* sixth transition state in the aqueous cleavage of the Ge-O bond of GeF3-OGe(OH)3 (a cluster model of GeO2) by H2O2 (keeping its O-O bond), 3 further explicit waters, etchant at 1 mol/L, associative path; at this point: Ge-O breaks: B3LYP-D4/C-PCM Ge-O distance (bond to the leaving group) 3.285 Å, magnitude of the imaginary frequency 37 cm-1
* first transition state for Ge–O bond cleavage in GeCl(OH)2-OGeH3 (GeO2 cluster model) by HCl in water, 3 further explicit waters, etchant at 1 mol/L, its parts already together, associative path; at this point: Ge-Cl forms: B3LYP-D4/C-PCM Ge-O distance (bond to the leaving group) 1.800 Å, magnitude of the imaginary frequency 90 cm-1, Ge-Cl distance (forming bond) 2.792 Å, angle between the forming bond and the bond to the leaving group 172 degrees